[B3LYP-D4/C-PCM with no outer waters] aqueous [Ce(NH2OH)(H2O)7]³⁺, dodecahedral, doublet, ligand bound by 1 O on N, protonated at amine N; ligand, in any protonation state: hydroxylamine: bond length from Ce to the ligand's O on N = 2.362 Å, shortest Ce–Ow bond distance = 2.564 Å, longest Ce–OH2 bond length = 2.639 Å